* Al2LaNaAs2 (Pm): DFT (PBE) mean distance from the Na site to its 5 nearest neighbours 2.899 Å